Simulation summary

With r²SCAN+rVV10 in VASP, we obtain for BCl3 on clean ZrN(100) (coverage 0.73 per nm², intact) (remark: this method missed its lab check) an adsorption energy E_ads (negative = exothermic) of -3.05 eV.
Calculations on a hexagonal wurtzite Al0.67Sc0.33N(0001) slab between the Rh-terminated (001) surfaces of two RhAl electrodes shorted together (8 cation planes thick, ordered alloy with zigzag chains of the rarer cation, CsCl-type RhAl strained to fit the film, abrupt single-domain model, polarized from bottom to top, with one N moved from the film's outermost layer into the electrode at the top interface, one per 83 Å², neutral cell, planes counted from the interface that the polarization points away from) with r²SCAN+rVV10 (remark: not checked against measurements; the electrode is strained by up to 5.3%) yield a shift of the local bands in cation layer 1 caused by the defect, measured from the Fermi energy of 0.02 eV, a shift of the local bands in cation layer 2 caused by the defect, measured from the Fermi energy of 0.02 eV, a shift of the local bands in cation layer 3 caused by the defect, measured from the Fermi energy of 0.04 eV, a shift of the local bands in cation layer 4 caused by the defect, measured from the Fermi energy of 0.06 eV, a shift of the local bands in cation layer 5 caused by the defect, measured from the Fermi energy of 0.07 eV and a shift of the local bands in cation layer 6 caused by the defect, measured from the Fermi energy of 0.10 eV.
Calculations on an As-for-Si substitution at a Si dangling bond with three N back-bonds near the interface of Si3N4 on polar GaN surfaces (1.0 Å into the amorphous Si3N4 from interface 2, the N face, (000-1), of GaN against Si3N4) with HSE06 (remark: one site in one model; one charge is only metastable; this method missed its lab check) yield a thermodynamic charge-state transition energy (0/-1) from the valence band top of GaN of 3.36 eV.
With RPBE on r²SCAN geometries, we obtain for Si on W's site in amorphous W64B20N16 (mean over sites) (remark: not checked against measurements; a learned potential made the glass; sites were chosen for an easy hop of the host's atom) a vacancy-mediated migration barrier into an adjacent W vacancy of 0.26 eV.
Calculations on the point defect La_Si in hexagonal NbSi2 (P6_222, No. 180) with r2SCAN (remark: not checked against measurements) yield a La impurity formation energy, referenced to bulk La and bulk Si of 4.48 eV.
With r²SCAN-D4/SMD//B3LYP-D4, we obtain for the Hf-O bond of Hf(OH)3-OAl(OH)2(H2O) (model cluster of doped or mixed HfO2) cleaved in water by HCl (3 further explicit waters, etchant at 1 mol/L, its parts already together, an alternative to the lowest path found, a path on which the metal first binds the new group) (remark: this method missed its lab check; the metal has fewer neighbors than in many solids, so may react far more easily than its film; the metal may hold too few waters; ωB97M-V's barriers on metals are below measured ones; forms with a further bridge, which can be much lower, were left out) an effective activation Gibbs energy at 25 °C (maximum rise above the lowest preceding minimum, reactants included) of 53.9 kJ/mol.
Calculations on the interface of SiO2 on Si0.5Ge0.5(001) (strained to match Si) with a nearby Si dangling bond whose three back bonds go to Ge, O and Si (0.7 Å into the Si0.5Ge0.5 from interface 2, total charge 0, reaction: Si• + HF → Si-F + H) with HSE06 (remark: one path at one site in one model; the released atom ends up bonded, not free; an end point may not be fully relaxed; the path dips below its start; the path dips below its end; not checked against measurements) yield an energy difference between final and initial states, E_f − Ei of -0.86 eV.
With r2SCAN, we obtain for a Ga atom (bonded to 4 O; 2.53 Å from the defect) at interstitial H (charge -1; as H on metal; nearest metals In at 1.7 Å, Ga at 2.5 Å, Ga at 3.1 Å, Ga at 3.1 Å and In at 3.2 Å) in amorphous multicomponent oxide with In, Ga and Zn cations in a mole ratio of 1:2:1 (remark: not checked against measurements; a learned potential made the glass; usually not the lowest form at this charge; without the cell's charged background, about 0.2 eV higher per unit of positive charge; with the core hole its sign may differ) an initial-state Ga 1s binding energy relative to the average for gallium in the defect-free film of -0.11 eV and a Ga 1s binding energy shift without final-state effects, relative to the same atom in the absence of the defect of -0.11 eV.
With RPBE//rev-vdW-DF2, we obtain for the reaction MoO2(acac)2* → MoO2(CH3C(O)CC(CH3)O)(acac)* + H* on Mo(110) precovered with 9.1 CO per nm² (1.75 nm² cell, acac: acetylacetonate) (remark: the reactant is unbound in this method, so this means little) an Ea from the adsorbed reactant of 1.50 eV.
Calculations on Ge–O bond hydrolysis of Ge(OH)3-OH in water (3 further explicit waters, in pure water, associative path) with ωB97M-V/SMD//B3LYP-D4 (remark: this method missed its lab check) yield a Gibbs free energy of the reactant complex relative to the separated reactants at 25 °C of 13.8 kJ/mol, a relative Gibbs energy of TS1 (Ge-O formation, 25 °C, separated reactants taken as zero) of 32.8 kJ/mol, a free-energy difference at 25 °C (first intermediate, an adduct, minus separated reactants) of 30.8 kJ/mol, a Gibbs free energy of the second intermediate (adduct) relative to the separated reactants at 25 °C of 61.6 kJ/mol, a G(INT3, adduct) − G(separated reactants) at 25 °C of 32.1 kJ/mol and a ΔGPC relative to isolated reactants (T = 25 °C) of 12.3 kJ/mol.
With rev-vdW-DF2, we obtain for the reaction chd* → cyclo[CH2CHCHCHCHCH]* + H* on Ir(111) precovered with 2.9 CH2CHCH2 per nm² (1.03 nm² cell, chd: 1,3-cyclohexadiene) (remark: this method missed its lab check on clean surfaces' barriers; the layer rearranges into a higher form than its reference, and a lower one may exist) an Ea from the adsorbed reactant of 0.64 eV and a transition-state destabilization relative to the clean surface, both energies referenced to the gas (positive = less stable) of 0.85 eV.
Calculations on a V atom (in ClOV; bonded to O and Cl, and to 2 O of the surface) of the adsorbed product of the step O-H* + O-VOCl2* → (O)2VOCl* + HCl (earlier: VOCl3 binds at O-H and loses Cl as HCl) on amorphous SiO2 with 4.1 OH per nm² (coverage 0.69 per nm²) with r²SCAN ΔSCF on r²SCAN+rVV10 geometries (remark: not checked against measurements; one small patch, and a learned potential made the glass; the surface is metastable, as it has a lower form; the product may have lower forms; less sure for a transition metal in a compound) yield an initial-state effect on the vanadium 2p3/2 binding-energy shift with respect to V bound to O and 3 Cl in gas-phase VOCl3 of 0.26 eV.
Calculations on a shorted capacitor of wurtzite Al0.75Y0.25N (0001) between Zr-ended ZrB2(0001) electrodes (8 cation planes thick, ordered alloy with zigzag chains of the rarer cation, AlB2-type ZrB2 strained to fit the film, abrupt single-domain model) with RPBE on r²SCAN+rVV10 geometries (remark: not checked against measurements; the electrode is strained by up to 5.6%; carriers spilled into the film in r2SCAN+rVV10, so barriers and fields reflect a pinned band edge, not the interface) yield an Ez in the film (+z along the out-of-plane polarization) of 11.1 MV/cm.
With transition-state theory on RPBE with r²SCAN+rVV10's prefactor, we obtain for a single Cr adatom at a close-packed step on vicinal Au(100) (remark: the same calculation in r2SCAN+rVV10 missed its lab check on barriers) a single-path hop rate of a step-attached adatom along the step foot at 25 °C of 930000 s⁻¹, a single-path hop rate of a step-attached adatom along the step foot at 100 °C of 2e+07 s⁻¹, a single-path hop rate of a step-attached adatom along the step foot at 250 °C of 6.8e+08 s⁻¹ and a single-path hop rate of a step-attached adatom along the step foot at 400 °C of 4.8e+09 s⁻¹.
With DD-r²SCAN, we obtain for the (N_O–V_Zn) defect complex in monoclinic InGaZnO4 (P2/m, No. 10) (with its cations ordered, on the O site with 2 Ga + 2 Zn neighbours at a mean 2.03 Å, net spin 0 μB at charge -1 and 1 μB at charge -2, in a metastable form at charge -1) (remark: one charge is never the lowest (negative U); a lower electronic state was found) a configuration-coordinate difference ΔQ between the q = -1 and q = -2 equilibrium geometries of 2.18 amu^½ Å and a maximum atomic displacement between charge states -1 and -2 of 0.11 angstrom.
Calculations on antipolar orthorhombic (Pbca) HfO2 with Al on 3.12% of the cation sites and H on 1.56% of the anion sites (stress-free, one quasi-random Hf31AlO63H cell) with HSE06 on r²SCAN+rVV10 geometries (remark: not checked against measurements) yield a calculated electronic band gap (counting any defect levels) of 5.91 eV.
With LAK on r²SCAN geometries, we obtain for an In atom (neighbours O at 2.06, 2.10, 2.16, 2.23 and 2.37 Å; nearest metal Zn at 3.14 Å; 4.61 Å from the defect) at an O vacancy (charge +1; the missing O was bonded to 2 In and 2 Zn; nearest metals Zn at 2.1 Å, In at 2.1 Å, Zn at 2.2 Å, In at 2.3 Å and Ga at 3.7 Å) in amorphous multicomponent oxide with In, Ga and Zn cations in a mole ratio of 5:1:6 (remark: not checked against measurements; a learned potential made the glass; the structure isn't a minimum in HSE06; it may ionize in a larger cell; the isotropic part lacks core polarization; this form is never the stable one in HSE06) an a_iso(¹¹⁵In) of 126 MHz, a ¹¹⁵In HFCC (smallest-magnitude principal component) of 124 MHz, an A_mid(¹¹⁵In) (hyperfine principal value of intermediate magnitude) of 125 MHz and a principal hyperfine parameter Aii of ¹¹⁵In (largest in magnitude) of 130 MHz.
Calculations on an O atom (bonded to 2 Ga and 1 Zn; 3.47 Å from the defect) at an O vacancy with one H 2.2 Å away (charge -1; as H on metal; the missing O was bonded to 2 Ga and 1 Zn; the metals nearest to the vacant site are Ga at 1.4 Å, Ga at 1.6 Å, Zn at 2.4 Å, Ga at 2.7 Å and Zn at 3.1 Å) in Ga-Zn-O in the amorphous phase (Ga:Zn at. ratio 5:1) with LAK on r²SCAN geometries (remark: such values missed their lab check; a learned potential made the glass; metals trap two of the electrons; the sign means little, as η is near 1) yield a ¹⁷O QCC (C_Q) of 4.34 MHz.
Calculations on an In atom (bonded to 5 O; 3.38 Å from the defect) at an O vacancy holding two H (charge 0; as two H on metals; the missing O was bonded to 4 Zn; nearest metals Zn at 1.9 Å, Zn at 1.9 Å, Zn at 2.3 Å, Zn at 2.4 Å and Zn at 3.1 Å) in In-Zn-O in the amorphous phase (In:Zn at. ratio 1:5) with r2SCAN (remark: not checked against measurements; a learned potential made the glass; with the core hole its sign may differ) yield an initial-state In 1s binding energy relative to the average for indium in the defect-free film of 0.19 eV and an In 1s binding energy shift without final-state effects, relative to the same atom in the absence of the defect of 0.00 eV.
Calculations on the reaction MeOH → OMe* + H* (dissociative adsorption) on clean ZnO(10-10) surface (wurtzite, B4) (1.34 nm² cell) with rev-vdW-DF2//r²SCAN+rVV10 (remark: r2SCAN+rVV10 missed its lab check on barriers) yield an activation energy from the adsorbed state of 0.63 eV, an apparent barrier referenced to separated reactants of -0.65 eV and an Ea,rev of 0.19 eV.
Calculations on S diffusion along the coherent interface of Ir(111) with Ru(0001) (matched at 1:1 surface cells, rotated by 0°, Ru strained by 0.5% and 0.5%) with RPBE (remark: the same calculation in r2SCAN missed its lab check; an idealized interface) yield a ΔE_sub of S relative to the most stable S state there of 0.00 eV, an energy of the S_Ir–V_Ir pair relative to the most stable S state there of 0.93 eV and a ΔE of the S interstitial or interstitialcy vs. the most stable S configuration there of 1.96 eV.
Calculations on the point defect Pt_i in cubic ordered ZnSe0.25S0.75 (P-43m, No. 215) (an ordered alloy) with HSE06 (remark: a lower state may be missing; a charge may not be stable; this method missed its lab check on levels) yield a zero-phonon line energy E_ZPL for capture of an electron by the defect with charge +1 of 2.32 eV, a lattice relaxation energy for electron capture by the +1 charge state of 0.34 eV, a mean phonon energy of the q → q − 1 electron-capture transition with q = +1 of 34 meV, a Huang–Rhys factor (lower bound) for electron capture in the +1 charge state of 10.1, a classical energy barrier to non-radiative electron capture by the defect in charge state +1 of 2.85 eV and a free-to-bound emission peak (radiative electron capture, initial q = +1) of 1.98 eV.
Calculations on the reaction Na-O + NH3 → Na-NH2 + H-O of one molecule with one Na-O bond in Na2Si2O5 in the amorphous state (at one 2.24 Å bond picked as typical, with the attacked Na bonded to 5 O, and the leaving O to 1 Si and 3 Na at angles of 86°, 116° and 120° to the bond) with PBE0-D3(BJ) on r²SCAN+rVV10 geometries (remark: the same calculation in r2SCAN+rVV10 missed its lab check on reaction energies; a learned potential made the glass; other bonds change too; the search is unsure in glasses with a metal; the attacked bond doesn't fully break; includes a lasting rearrangement of the glass) yield a ΔE_rxn (vs. free molecule + empty glass, negative = favourable) of 1.28 eV.
Calculations on a Ga atom (neighbours O at 1.80, 1.93 and 1.97 Å; nearest metal Ga at 2.90 Å; 1.71 Å from the defect) with the most spin in its sphere at an O vacancy with one H 2.4 Å away (charge 0; as H on metal; the missing O was bonded to 2 In and 1 Ga; the metals nearest to the vacant site are Ga at 1.7 Å, In at 2.0 Å, In at 2.6 Å, In at 3.1 Å and Ga at 3.5 Å) in In-Ga-O in the amorphous phase (In:Ga at. ratio 1:2) with r2SCAN (remark: a learned potential made the glass; this form is never the stable one in HSE06) yield a s-projected atomic spin population (PAW sphere) of 0.167 electrons, a np↑ − np↓ within the atomic PAW sphere of 0.126 electrons and a local d spin magnetization in the PAW sphere of 0.001 electrons.
Calculations on the point defect As_i in cubic ordered Ga0.25Al0.75P (P-43m, No. 215) (an ordered alloy) with HSE06 (remark: a lower state may be missing; a further charge may be stable; this method missed its lab check) yield a lower end of the stable charge-state range of -1 e.
With HSE06, we obtain for the (P_Si–V_Si) defect complex in β-SiC (in its lowest form at each charge) (remark: the spin is unsure; not checked against measurements) a relaxation volume ΔV_rel of the 0 charge state of -0.2 Å3, a minimum dE_f/dε over defect orientations for biaxial tensile strain in the (001) plane, charge state 0 of -14 meV/%, a biaxial strain coefficient of the defect formation energy ((001) plane, tensile positive), highest value over all orientations, charge state 0 of 14 meV/%, a lowest slope of formation energy vs. tensile strain among defect orientations, uniaxial stress along [110], charge 0 of -17 meV/% and a rate of change of the formation energy with uniaxial-stress tensile strain along [110], q = 0, highest value over orientations of 9 meV/%.
Calculations on Si-terminated CoSi2(111)/Ru(0001) coincidence interface with Al on the Co site (one solute atom per 0.86 nm², matched at 7:13 surface cells, rotated by 5.2°, Ru strained by 2% and 2%) with r2SCAN (remark: not checked against measurements; an idealized interface, with no sites tried inside the Ru; the conductor would break within itself first) yield a FS segregation energy from bulk CoSi2 substitution to the Ru fracture surface (negative = bound) of -1.61 eV.
With PBE0-D3(BJ)/SMD//B3LYP-D4 with no outer waters, we obtain for the aqueous conversion of [BiBr(H2O)7]²⁺ (dodecahedral, singlet) to [BiBr(H2O)6]²⁺ (pentagonal bipyramidal, singlet) (balanced by liquid water) (remark: not checked against measurements) a standard Gibbs energy difference (products − reactants) at 25 °C of 4.6 kJ/mol.
With r²SCAN with half a core hole, we obtain for an O atom (neighbours In at 2.07 Å (which has 6 O), In at 2.07 Å (5 O), In at 2.11 Å (6 O)) in In-Zn-O in the amorphous phase (In:Zn at. ratio 5:1) (defect-free, quenched sample 1, 1 eV broadening, energy scale calibrated to ZnO's measured peak) (remark: such values missed their lab check; a learned potential made the glass) an oxygen K-edge XAS onset (0.25 Mb cross-section threshold) of 530.88 eV, an O K-edge XAS centroid (528–548 eV) of 538.54 eV, an E_peak (O K-edge XAS, peak 1 of 4) of 532.8 eV, an E_peak (O K-edge XAS, 2nd of 4 peaks) of 538.7 eV, an O K-edge XAS peak energy E_peak (3rd of 4) of 542.5 eV and an E_peak (O K-edge XAS, peak 4 of 4) of 547.5 eV.
Calculations on the reaction AlH3(N(CH3)3)* → AlH3* + N(CH3)3* on Al-terminated γ-TiAl(110) precovered with 6.6 I per nm² (1.37 nm² cell) with harmonic transition-state theory on r²SCAN+rVV10//rev-vdW-DF2 (remark: the same calculation in rev-vdW-DF2 missed its lab check on clean surfaces' barriers; the surface itself rearranges; the layer rearranges into a higher form than its reference, and a lower one may exist; may include a further rebuilding of the surface; any barrier to entering the layer is left out; no saddle, and the path may rise further; the slab's lower magnetic state isn't used; may be too fast, as any rise to the separated fragments isn't counted) yield a log10 of the unblocked reaction probability per gas-surface encounter at 300 °C (no blocking by the layer) of -3.4.
Calculations on Al(N(CH3)3) adsorbed on Al-terminated Ni2Al3(10-11) with optB88-vdW//rev-vdW-DF2 (remark: the same calculation in rev-vdW-DF2 missed its lab check) yield a formation energy referenced to solid Al and gas-phase CH4, NH3 and H2 of 1.39 eV.
With RPBE//rev-vdW-DF2, we obtain for the reaction Si3H8* → SiH3SiH2* + SiH3* on Ru/Si-terminated CsCl-type RuSi(110) precovered with 7.2 Cl per nm² (0.97 nm² cell) (remark: the surface itself rearranges; an adsorbate has partly split; the layer rearranges into a higher form than its reference, and a lower one may exist; only an estimate, as no saddle converged) an Ea,rev (from separately adsorbed products) of 0.47 eV.